r²SCAN gives the (11-23) surface of ScIr3Si7 in R-3c (ending in Si over Sc) a work function Φ of 4.6 eV.
r²SCAN gives the (100) DyAuAl surface in Pnma (top layer Dy, then Al) a work function Φ of 2.6 eV.
r²SCAN predicts that the (112) surface of YPt2B2C in I4/mmm (ending in B over YPt2C) has a work function Φ of 4.3 eV.
r²SCAN gives the (100) CoNi<sub>3</sub>Si<sub>8</sub> surface in Pm-3m (top layer 4 Si, then CoNi) a work function Φ of 4.9 eV.
r²SCAN gives the (10-1) ordered NiGe<sub>0.25</sub>Si<sub>0.75</sub> surface in Pm (top layer Ge, then Si) a work function Φ of 5.0 eV.
r²SCAN gives the (10-10) Fe<sub>2</sub>Ga<sub>3</sub> surface in P-3m1 (top layer Ga, then FeGa) a work function Φ of 4.5 eV.
r²SCAN predicts that the (001) ZrCuSiP surface in P4/nmm (top layer P, then Zr) has a work function Φ of 5.3 eV.
r²SCAN gives the (011) Ti<sub>3</sub>VC<sub>2</sub> surface in Imma (top layer C, then 2 Ti) a work function Φ of 3.6 eV.
r²SCAN predicts that the (110) Fe<sub>11</sub>Si<sub>5</sub> surface in Pm-3m (top layer Fe<sub>5</sub>Si<sub>3</sub>, then Fe<sub>6</sub>Si<sub>2</sub>) has a work function Φ of 4.7 eV.
r²SCAN gives the (210) β-pyrochlore RbOs<sub>2</sub>O<sub>6</sub> surface (top layer RbO<sub>2</sub>, then O and Os<sub>2</sub>O<sub>2</sub>) a work function Φ of 5.1 eV.
r²SCAN+rVV10 predicts that the (101) surface of La2RhBi4 in P-4m2 (ending in Bi over Bi and La) has a work function Φ of 4.4 eV.
r²SCAN gives the (100) La<sub>2</sub>Au surface in Pnma (top layer La, then Au) a work function Φ of 2.5 eV.